DFT results

Formula & Symmetry & Case & Method & Result \\
\hline
scheelite-type YCrO$_{4}$ & - & (001) biaxial strain, ε = +2% & PET-OMat-S (machine-learned potential) & strain energy E$_{s}$ 7.629 meV atom⁻¹; average in-plane stress (tensile positive) 4.828 GPa \\
trigonal Ga$_{3}$B$_{3}$N$_{5}$As & P3m1, no. 156 & 1 GPa & r2SCAN+rVV10 & N(E) within ~0.4 eV of E$_{F}$ 0.110 states/eV per atom \\
Ti4Al3Ru & Im-3m & - & r2SCAN meta-GGA & magnetization M 0.3 Bohr magnetons per atom \\
cubic Pb$_{2}$TiSnO$_{6}$ & Fm$\bar{3}$m, no. 225 & - & LAK & calculated band gap E$_{g}$ 3.4 eV \\